formula & symmetry & system & method & remark & result \\
\hline
O$_8$PbSi$_2$Sn & C2/m & - & r2SCAN+rVV10 & - & theoretical E$_g$^dir 1.712 eV \\
intermetallic Ni$_7$Ag & Fm-3m & - & EAM (force field) & - & lowest optical phonon frequency at Γ (imaginary shown as negative) 97.01 cm^-1 \\
Sc3HF2Br3I3 & Cm & - & SevenNet-l3i5+D3(BJ) (machine-learned potential) & - & ΔE$_f$ -2.02 eV atom⁻¹ \\
magnesium cadmium telluride (Mg$_2$Cd$_5$Te$_7$) & Imm2 & - & vdW-DF2 & - & volume 37.7 Å³/atom \\
zirconium lead oxide (ZrPbO$_4$) & I-4m2 & - & r²SCAN & - & volume 15.3 Å³/atom \\
MnFeSn2 & Fm-3m & - & HSE & - & lowest optical phonon frequency at Γ (imaginary shown as negative) 42.21 cm^-1 \\
magnesium telluride (MgTe) & R3m & +1% (0001) biaxial strain & HSE06+BSE & - & n(589 nm) with excitonic effects 2.739 \\
ordered Hg$_{0.8}$Zn$_{0.2}$S & I-4m2 & -0.5% strain applied along the [100] axis & Hartree-Fock & - & strain energy per atom 0.128 meV atom⁻¹; uniaxial stress (tension positive) -0.309 GPa \\
C$_2$F$_6$S & P2$_1$/m & under 4 GPa & PET-MAD-S 1.6+D3(BJ) (machine-learned potential) & - & volume 11.3 Å³/atom \\
barium beryllium nitride (BaBe$_2$N$_2$) & I4/mcm & - & PET-OMAD-S (machine-learned potential) & - & isotropic shear modulus μ (Hill approximation) 64.02 GPa; polycrystalline Young's modulus (Hill) 158.2 GPa; elastic modulus C$_{11}$ 232.2 GPa; elastic modulus C$_{12}$ 126.1 GPa; elastic modulus C$_{13}$ 30.05 GPa; elastic modulus C$_{33}$ 134.3 GPa \\
Cs$_2$K$_3$NaRb$_2$S$_4$ & Fmm2 & - & r²SCAN & - & effective mass of electrons 0.33 m₀ \\
Cu3Au-type MnZn$_3$ & - & - & HSE & not the ground state; without LO-TO splitting & highest optical phonon frequency at Γ 208 cm^-1 \\
MoFe2AlN & P4/mmm & - & r2SCAN+rVV10 & - & total magnetic moment per atom 0.81 Bohr magnetons per atom \\
strontium yttrium fluoride (SrY$_2$F$_8$) & C2/m & -1.5% strain applied along the [001] axis & HISS & - & theoretical E$_g$^dir 10.62 eV \\
ZrHfS3Te & P3m1 & +1% biaxial strain in the (0001) plane & r2SCAN+rVV10 & - & volume 25.2 Å³/atom \\
intermetallic BaAl$_2$Sn$_2$ & I4/mmm & - & GGA-PBEsol & - & cell length a 4.594 Å; length of lattice vector c 12.72 Å; calculated density 5.301 g/cc; ⟨d$_{NN}$⟩ 2.956 Å \\